Simulation summary

Task: estimate the MGGAC result for SrAgTeCl (space group P4/nmm, no. 129).
Answer: hole eff. mass (directional harmonic avg.) 0.686 mₑ

Q: What does GGA-PBEsol give for Ca4NAsTe (space group Cmcm, no. 63)?
A: The hole eff. mass (directional harmonic avg.) is 0.273 mₑ, the modulus of rigidity (Hill average) is 35.80 GPa, the VRH-averaged elastic modulus E is 88.01 GPa, the Hill-averaged Poisson ratio is 0.229 and the polycrystalline longitudinal sound velocity is 5.225 km/s.

Q: What does TPSS give for CuAl2Se3Br (space group Cm, no. 8) (remark: doubtful)?
A: The hole eff. mass (directional harmonic avg.) is 0.971 mₑ.

Task: estimate the r²SCAN result for Ga5P2Sb3 (space group I-4m2, no. 119).
Answer: hole eff. mass (directional harmonic avg.) 0.102 mₑ

Q: What does r²SCAN give for MgGeN2 (magnesium germanium nitride) (space group R-3m, no. 166)?
A: The hole eff. mass (directional harmonic avg.) is 0.685 mₑ.

Task: estimate the N12 result for Ba2Ag2S2Se (space group C2/m, no. 12) (remark: doubtful).
Answer: hole eff. mass (directional harmonic avg.) 0.619 mₑ

Q: What does GGA-PBEsol give for Sr4As2HBr (space group R-3m, no. 166)?
A: The hole eff. mass (directional harmonic avg.) is 0.741 mₑ, the modulus of rigidity (Hill average) is 16.24 GPa, the VRH-averaged elastic modulus E is 40.44 GPa, the elastic stiffness c11 is 59.39 GPa and the elastic stiffness c12 is 22.81 GPa.

Q: What does GGA-PBEsol give for Au2MgSiS4 (space group Pmn21) (remark: doubtful)?
A: The hole eff. mass (directional harmonic avg.) is 0.736 mₑ.

Task: estimate the PBEsol+D3(BJ) result for MgCd4SeS4 (space group I-4, no. 82).
Answer: hole eff. mass (directional harmonic avg.) 0.384 mₑ

Q: What does r²SCAN give for CaZnO2 (space group Cmcm, no. 63)?
A: The hole eff. mass (directional harmonic avg.) is 1.245 mₑ.

Task: estimate the optB88-vdW result for BaHOI (space group P63mc).
Answer: hole eff. mass (directional harmonic avg.) 1.110 mₑ

Q: What does r²SCAN give for SrCa2Cd3O6 (space group C2/m, no. 12) (remark: doubtful)?
A: The hole eff. mass (directional harmonic avg.) is 1.008 mₑ.

Q: What does r²SCAN give for AgBiSTe (space group R3m, no. 160)?
A: The hole eff. mass (directional harmonic avg.) is 0.259 mₑ.

Task: estimate the GGA-PBEsol result for Li2Be2PAs (space group P4mm, no. 99).
Answer: hole eff. mass (directional harmonic avg.) 0.315 mₑ, modulus of rigidity (Hill average) 40.72 GPa, VRH-averaged elastic modulus E 99.76 GPa, elastic stiffness c11 169.2 GPa and elastic stiffness c12 6.41 GPa

Task: estimate the TM result for Sb2S2Te (space group C2/m, no. 12) (remark: doubtful).
Answer: hole eff. mass (directional harmonic avg.) 0.664 mₑ

Task: estimate the r²SCAN result for NaScTe2 (space group P-3m1).
Answer: hole eff. mass (directional harmonic avg.) 0.297 mₑ

Q: What does PBEsol+D3(BJ) give for BeSiAs2 (space group Pna21, no. 33)?
A: The hole eff. mass (directional harmonic avg.) is 0.278 mₑ.

Q: What does GGA-PBEsol give for CsTlHgS2 (space group P2/c, no. 13) (remark: doubtful)?
A: The hole eff. mass (directional harmonic avg.) is 0.812 mₑ.

Task: estimate the r2SCAN+rVV10 result for Co2SbAsTe2 (space group P21) (remark: doubtful).
Answer: hole eff. mass (directional harmonic avg.) 0.339 mₑ

Task: estimate the WC result for AlGaS3 (space group Cc, no. 9).
Answer: hole eff. mass (directional harmonic avg.) 1.345 mₑ and mixing enthalpy with respect to Cc Ga2S3 and Cc Al2S3 2.310 meV per atom

Q: What does GGA-PBEsol give for AgAlSiSe4 (space group I-4, no. 82)?
A: The hole eff. mass (directional harmonic avg.) is 0.974 mₑ, the modulus of rigidity (Hill average) is 20.83 GPa, the VRH-averaged elastic modulus E is 52.90 GPa, the elastic stiffness c11 is 55.83 GPa and the elastic stiffness c12 is 24.18 GPa.

Q: What does GGA-PBEsol give for MgCd4Se3S2 (space group C2, no. 5)?
A: The hole eff. mass (directional harmonic avg.) is 0.288 mₑ, the modulus of rigidity (Hill average) is 16.14 GPa, the VRH-averaged elastic modulus E is 44.07 GPa, the highest Gamma-point phonon wavenumber of the calculated cell is 333.7 cm⁻¹, the mixing enthalpy with respect to I-4 MgCd4S5 and I-4 MgCd4Se5 is 0.567 meV per atom and the Hill-averaged Poisson ratio is 0.365.

Task: estimate the r²SCAN result for CsKGaCl5 (space group Imm2, no. 44) (remark: doubtful).
Answer: hole eff. mass (directional harmonic avg.) 2.440 mₑ

Task: estimate the r²SCAN result for Mg2LaNbO6 (space group I4/m, no. 87) (remark: doubtful).
Answer: hole eff. mass (directional harmonic avg.) 1.390 mₑ